Simulation summary

PBEsol run on Y2ScZr3N6 (#12), neutral antisite zirconium on the yttrium sublattice, 36-atom cell, from the pure elements finished: ΔE_f = -0.07 eV
r2SCAN run on Fe2Pd3Ni3 (#47), neutral antisite nickel on the palladium sublattice (next to 4 Fe, 6 Ni and 2 Pd), 32-atom cell, from the pure elements finished: ΔE_f = 0.12 eV
r2SCAN run on Sr3Ca2Al5Sn (P-6m2), neutral Ca vacancy, 33-atom cell, from the pure elements finished: ΔE_f = 1.26 eV
r2SCAN run on Pd5Al3 (#193), neutral aluminum self-interstitial, 32-atom cell, Al-rich finished: ΔE_f = -1.08 eV
r2SCAN run on Hf2ZrSiC4 (#156), neutral antisite hafnium on the zirconium sublattice, 32-atom cell, from the pure elements finished: ΔE_f = -0.15 eV
rSCAN run on SrPb2F6 (#71), neutral strontium self-interstitial, 36-atom cell, from the pure elements (remark: doubtful: it includes the strain energy of another functional's geometry) finished: ΔE_f = -1.12 eV
PBEsol run on MgSc6SnN8 (#111), neutral nitrogen monovacancy (next to 1 Mg and 3 Sc), 32-atom cell, from the pure elements (remark: doubtful) finished: ΔE_f = 3.75 eV
r²SCAN+D3(BJ) run on AuRhO2 (#194), neutral oxygen self-interstitial, 32-atom cell, from the pure elements finished: ΔE_f = 1.28 eV
r²SCAN+SOC run on Sc4Pt2AuAg (#166), neutral interstitial hydrogen atom, 32-atom cell, from the pure elements (remark: doubtful: it includes the strain energy of another functional's geometry) finished: ΔE_f = 0.01 eV
r2SCAN run on Ba3Cu2Si4 (C2/m), neutral Si vacancy (next to 2 Cu and 1 Si), 27-atom cell, from the pure elements finished: ΔE_f = 1.57 eV
r2SCAN run on LaPdNi3B (#191), neutral antisite palladium on the lanthanum sublattice (18-fold site), 36-atom cell, from the pure elements finished: ΔE_f = 1.32 eV
PBEsol run on Hf2ZrTiO8 (P-42m), neutral Zr interstitial, 24-atom cell, from the pure elements finished: ΔE_f = 0.83 eV
HSE06 run on Hf3Ni4Si4 (#71), neutral hafnium monovacancy (12-fold site), 33-atom cell, from the pure elements (remark: doubtful: it includes the strain energy of another functional's geometry) finished: ΔE_f = 4.51 eV
PBEsol run on InGa5AlSb7 (#8), neutral gallium monovacancy (site 5 of 5), 42-atom cell, from the pure elements (remark: doubtful) finished: ΔE_f = 2.04 eV
PBEsol run on Pb5Sn2S7 (#2), neutral lead monovacancy (site 2 of 3), 28-atom cell, from the pure elements finished: ΔE_f = 1.59 eV
PBEsol run on Ga6As5Sb (#156), neutral interstitial oxygen atom, 36-atom cell, from the pure elements finished: ΔE_f = -1.25 eV